{"compound": "interstitial Sn in a-SiN:H with 20 at.% H", "system": "charge 0, mean over cells", "method": "r2SCAN", "remark": "the glass is a bond-switching model", "Q_Bader(Sn) at the saddle point of the migration path [e]": 0.90, "net spin moment at the migration saddle point [μB]": 0, "distance between Sn and the closest neighboring atom in the activated state of migration [angstrom]": 2.05, "E_strain(TS) of the amorphous host, migration [eV]": 4.77}
{"compound": "gaseous Zn(SiCl3)Cl⁺", "system": "doublet, cation of: chloro(trichlorosilyl)zinc", "method": "ωB97X-D3(BJ)", "energy of zero-point vibrations [eV]": 0.201, "min. harmonic vib. freq. [1/cm]": 17, "harmonic wavenumber of the highest-frequency mode [1/cm]": 700}
{"compound": "[Al(H2O)6]³⁺(aq) + C6H8N3O2⁻(aq) ⇌ [Al(C6H8N3O2)(H2O)3]²⁺(aq) + 3 H2O", "system": "ligand, in any protonation state: L-histidinate", "method": "r2SCAN-D4/SMD//B3LYP-D4 with no outer waters", "remark": "the same calculation in ωB97M-V/SMD missed its lab check; the method's mean absolute error on like measurements is 8.8 log units", "decadic logarithm of the complexation constant at 25 °C": 25.2}
{"compound": "hydroxylated monoclinic HfO2(-111) surface (2.3 terminal OH/nm², 2.3 bridging OH/nm²)", "system": "surface O atom (bonded to Hf, and to Hf of the adsorbate; level with the adsorbate-free surface's top heavy atom) beside the adsorbed product of the step O-H* + O-Hf(OMe)3* → (O)2Hf(OMe)2* + MeOH (earlier: Hf(OMe)4 monomer binds at O-H and loses OMe as MeOH), coverage 0.76 per nm²", "method": "HSE06 ΔSCF on r2SCAN+rVV10 geometries", "remark": "its lab check passed, but had no case like this; the product may have lower forms", "O 1s XPS peak position on a binding-energy scale zeroed at the adsorbate-free surface's vacuum level and calibrated with one measured line [eV]": 534.51, "binding energy offset of the oxygen 1s photoemission peak from the substrate's own peak [eV]": -0.69}